According to DFT (r2SCAN), a (1 1 0) slab of CrRh$_4$ (space group I4/m, no. 87) (8.4 Å film) (remark: doubtful: a reported test of magnetic order or of stability may not show what is said of it) has a net magnetization of 0.15 Bohr magnetons per atom. According to DFT (PBEsol), MnCo$_3$Ga$_4$ (space group P4/mmm, no. 123) has a v$_t$ (polycrystal) of 2.971 km s⁻¹ and a Debye temperature Θ$_D$ from the average sound velocity of 434.6 K.